DFT results

Formula; System; Functional; Remark; Arrhenius Ea of the reaction from the adsorbed state at 250 °C [eV]; log10 of the first-order rate constant for reaction of the adsorbed species, in s⁻¹, at 250 °C
amorphous SiO2 with 4.1×10¹⁴ OH/cm²; "reaction O-H* + Hf(OiPr)4 → O-Hf(OiPr)3* + iPrOH (Hf(OiPr)4 = tetraisopropoxohafnium) at a full inhibitor layer of bis(dimethylamino)dimethylsilane (bound by SiMe2(NMe2)2 + H* → SiC4H12N* + C2H7N; 2.1 per nm²), less one molecule per cell,, 1.45 nm² supercell, gas pressure 10 Pa"; transition-state theory on rev-vdW-DF2//r2SCAN+rVV10; "not checked against measurements; an unconfirmed saddle; crowded by its periodic images; one patch of a glass that a learned potential made; the reference layer relaxed to a lower form; the slab has a lower form; with estimated vibrations"; 0.25; 9.1